DFT results

- InP, V_{P}–C_{P} complex, q = +2: DFT-r2SCAN (remark: such values missed their lab check, which had only other elements; one k-point can split like atoms by about 0.3 eV) In 3d E_B(defective) − E_B(pristine) in the initial-state picture for an atom 1.7 Å from the defect centre 0.70 eV, initial-state In 3d core-level shift (CLS) in binding energy vs. pristine bulk, mean over 2 atoms 3.1 Å from the defect centre 0.21 eV, initial-state P 2p core-level shift (CLS) in binding energy vs. pristine bulk, mean over 2 atoms 3.5 Å from the defect centre 0.57 eV, initial-state In 3d core-level shift (CLS) in binding energy vs. pristine bulk, mean over 2 atoms 3.8 Å from the defect centre 1.08 eV, In 3d E_B(defective) − E_B(pristine) in the initial-state picture for an atom 4.2 Å from the defect centre 0.14 eV, P 2p E_B(defective) − E_B(pristine) in the initial-state picture for an atom 4.6 Å from the defect centre 0.28 eV
- amorphous Ta3N5, reaction Ta-N + NH3 → Ta-NH2 + H-N of one molecule with one Ta-N bond, at one 2.04 Å bond picked as typical, with the attacked Ta bonded to 6 N, and the leaving N to 4 Ta at angles of 99°, 112° and 127° to the bond: PBE0-D3(BJ) on r²SCAN+rVV10 geometries (remark: not checked against measurements; a learned potential made the glass; other bonds change too; the search is unsure in glasses with a metal) E(pre-reaction complex) − E(empty glass) − E(free molecule) -0.72 eV